DFT results

Within r²SCAN, a neutral Ge vacancy in LaNi2GeN (C2/c) (30-atom cell) is found to have a mean outward shift of the defect site's first shell of neighbours of 0.166 Å and a largest shift of a host atom of 0.181 Å.
A neutral Pt vacancy (site 3 of 3) in La2Pt4ZnGa3 (P-4m2) (30-atom cell) was studied in r²SCAN, where its mean outward shift of the defect site's first shell of neighbours equals -0.131 Å and its largest shift of a host atom equals 0.259 Å.
A neutral La vacancy in tetragonal LaNiGeN (P4/nmm) (cell size N_atoms = 32) was studied in r²SCAN, where its mean outward shift of the defect site's first shell of neighbours equals 0.168 Å and its largest shift of a host atom equals 0.197 Å.
A neutral Hf vacancy in tetragonal Hf2CrRh (P4/mmm) (cell size N_atoms = 32) was studied in r²SCAN, where its mean outward shift of the defect site's first shell of neighbours equals 0.008 Å and its largest shift of a host atom equals 0.104 Å.
Within r²SCAN, a neutral Sb vacancy in tetragonal FrNa2SbS4 (I-42m) (cell size N_atoms = 32) is found to have a mean outward shift of the defect site's first shell of neighbours of -0.562 Å and a largest shift of a host atom of 0.943 Å.
A neutral Zn vacancy in monoclinic ordered Mg0.5Zn0.5SnO2 (Pm) (cell size N_atoms = 32) was studied in r2SCAN+D3(BJ), where its mean outward shift of the defect site's first shell of neighbours equals 0.197 Å and its largest shift of a host atom equals 0.562 Å.
A neutral Zn vacancy in tetragonal CuZn2Al (I4/mmm) (cell size N_atoms = 36) was studied in r²SCAN, where its mean outward shift of the defect site's first shell of neighbours equals -0.038 Å and its largest shift of a host atom equals 0.097 Å.
A neutral Ni vacancy (6-fold site) in hexagonal CeNiZn (P-62m) (cell size N_atoms = 27) was studied in r²SCAN, where its mean outward shift of the defect site's first shell of neighbours equals -0.091 Å and its largest shift of a host atom equals 0.125 Å.